* SnGe₃ (space group P2/m, no. 10): r²SCAN N(E) within ~0.2 eV of E_F 0.045 states/eV per atom
* Sc₄Ir₂Rh (space group R3̄m, no. 166): r²SCAN+D3(BJ)-ATM+SOC N(E) within ~0.2 eV of E_F 0.541 states/eV per atom
* Ni₂AuZn (space group I4̄m2, no. 119), (100)-oriented surface, 5.6 Å film: MGGAC N(E) within ~0.2 eV of E_F 1.172 states/eV per atom
* Zr₃In, thin (0001)-oriented layer, about 10 Å thick, with Pb for the outermost In: v2-sregTM N(E) within ~0.2 eV of E_F 1.272 states/eV per atom
* La2NTe (space group P4/nmm): GGA-PBEsol N(E) within ~0.2 eV of E_F 0.456 states/eV per atom
* CaCu₈As₄ (space group I4/m, no. 87), (101)-oriented surface, 7.1 Å film: DFT-LDA N(E) within ~0.2 eV of E_F 0.453 states/eV per atom
* Pd₄CuAl₃ (space group P4/mmm, no. 123), (110)-oriented surface, 10.7 Å film: GGA-PBEsol (remark: doubtful) N(E) within ~0.2 eV of E_F 0.320 states/eV per atom
* CrIr₃ (space group P6₃/mmc, no. 194), (0001)-oriented surface, 8.5 Å film: r²SCAN (remark: doubtful) N(E) within ~0.2 eV of E_F 0.949 states/eV per atom
* Hf4CN (space group I41md), (100) surface, 3.8 Å film: BEEF-vdW N(E) within ~0.2 eV of E_F 0.970 states/eV per atom
* Mg4Pd2Ag3 (space group P-3m1), (10-10) surface, 11.7 Å film: r²SCAN N(E) within ~0.2 eV of E_F 0.369 states/eV per atom
* Y₂C electride, (101̄1)-oriented surface, 12.2 Å film: MS-B86bl N(E) within ~0.2 eV of E_F 0.854 states/eV per atom
* ZrAu₃ (space group Pmmn, no. 59), (100)-oriented surface, 9.6 Å film: HSE N(E) within ~0.2 eV of E_F 0.513 states/eV per atom
* Mg₃LaY₂Ir₃ (space group Amm2, no. 38), (010)-oriented surface, 18.8 Å film: HSE12 N(E) within ~0.2 eV of E_F 0.345 states/eV per atom
* MoNiB₂, thin (001)-oriented layer, about 13 Å thick (on the ordered crystal's own axes), with Pt for the outermost Ni: vdW-DF N(E) within ~0.2 eV of E_F 0.390 states/eV per atom
* Y₅SnS₄ (space group I4/m, no. 87): WC N(E) within ~0.2 eV of E_F 0.412 states/eV per atom
* Sc₃ZnAl₂ (space group P4/mmm, no. 123), (110)-oriented surface, 7.0 Å film: HSE (remark: doubtful) N(E) within ~0.2 eV of E_F 0.540 states/eV per atom
* TiCo (space group Cmcm, no. 63), (001)-oriented surface, 6.0 Å film: GGA-PBEsol N(E) within ~0.2 eV of E_F 0.965 states/eV per atom
* Heusler TaNi₂Al, (110)-oriented surface, 6.3 Å film: HSEsol+SOC N(E) within ~0.2 eV of E_F 0.555 states/eV per atom
* SrCa₂Zn₂ (space group Cmmm, no. 65): GGA-PBEsol N(E) within ~0.2 eV of E_F 0.833 states/eV per atom, Voigt–Reuss–Hill shear modulus 14.19 GPa, E_VRH 36.03 GPa, Hill-averaged Poisson ratio 0.270, longitudinal sound speed in the polycrystalline material 3.713 km s⁻¹, S-wave velocity of the polycrystalline material 2.085 km s⁻¹
* LaPdCuGa (space group R3m, no. 160), (112̄0)-oriented surface, 8.7 Å film: r²SCAN N(E) within ~0.2 eV of E_F 0.710 states/eV per atom
* MgLaIrSi₂ (space group I4̄m2, no. 119), (100)-oriented surface, 8.2 Å film: HSE03 N(E) within ~0.2 eV of E_F 0.552 states/eV per atom
* BaLa₄ (space group I4/mmm, no. 139), (101)-oriented surface, 3.7 Å film: r²SCAN+SOC N(E) within ~0.2 eV of E_F 2.092 states/eV per atom
* W2NiP3 (space group C2/m), (100) surface, 12.1 Å film: GGA-PBEsol N(E) within ~0.2 eV of E_F 0.582 states/eV per atom
* WPd₄, thin (001)-oriented layer, about 8 Å thick, with Pt for the outermost Pd: DFT-LDA N(E) within ~0.2 eV of E_F 0.856 states/eV per atom
* La₃In₂Ga₂ (space group C2/m, no. 12), (001)-oriented surface, 7.8 Å film: optPBE-vdW N(E) within ~0.2 eV of E_F 1.089 states/eV per atom
* Y₅CuIn₄ (space group P4/mmm, no. 123), (110)-oriented surface, 7.4 Å film: GGA-PBEsol N(E) within ~0.2 eV of E_F 0.844 states/eV per atom
* CoAuIn (space group P3m1, no. 156): v2-sregTM N(E) within ~0.2 eV of E_F 0.586 states/eV per atom, spin polarisation near the Fermi level -36.41 %, max. atomic spin moment m_s 1.299 μ_B
* BaPt₄Si₄ (space group I4/m, no. 87), (100)-oriented surface, 8.4 Å film: GGA-PBEsol N(E) within ~0.2 eV of E_F 0.332 states/eV per atom
* Ba₂MoO₄ (space group I4/mmm, no. 139), (001)-oriented surface, 13.5 Å film: r²SCAN N(E) within ~0.2 eV of E_F 0.452 states/eV per atom
* TiNiSi₂, thin (100)-oriented layer, about 11 Å thick (on the ordered crystal's own axes), with Hf for the outermost Ti: GGA-PBEsol N(E) within ~0.2 eV of E_F 0.687 states/eV per atom
* Mg3Hf2TiN6, (100) film, about 13 Å thick (on the ordered crystal's own axes), with Mn for the outermost Mg: GGA-PBEsol N(E) within ~0.2 eV of E_F 0.267 states/eV per atom, spin polarisation near the Fermi level -18.01 %, max. atomic spin moment m_s 3.348 μ_B
* VPdS₂ (space group P6̄m2, no. 187): GGA-PBEsol N(E) within ~0.2 eV of E_F 0.539 states/eV per atom, average v_F 3.184 10⁵ m/s, Voigt–Reuss–Hill shear modulus 60.87 GPa, E_VRH 158.1 GPa, elastic constant C11 185.9 GPa, elastic constant C12 59.03 GPa